Computed values

compound  symmetry  case  functional  remark  result
rhombohedral yttrium oxyfluoride  R-3m  yttrium-site silver (AgY)  DFT (r2SCAN)  this charge state isn't settled  nearest-neighbour Ag–O distance, charge state +3 1.97 Å; off-center distance of the Ag dopant, charge state +3 0.85 Å; nearest-neighbour Ag–O distance, charge state 0 1.96 Å; off-center distance of the Ag dopant, charge state 0 0.87 Å
HfZrO4  P21  interstitial Ag, an ordered alloy  DD-RSH-CAM  -  nearest-neighbour Ag–O distance, charge state +3 1.92 Å; nearest-neighbour Ag–O distance, charge state +2 2.00 Å; nearest-neighbour Ag–O distance, charge state +1 2.11 Å; nearest-neighbour Ag–O distance, charge state -1 2.31 Å
rhombohedral barium titanate  -  barium-site silver (AgBa)  DFT (r2SCAN)  -  nearest-neighbour Ag–O distance, charge state +1 2.03 Å; off-center distance of the Ag dopant, charge state +1 1.29 Å; nearest-neighbour Ag–O distance, charge state 0 2.12 Å; off-center distance of the Ag dopant, charge state 0 0.57 Å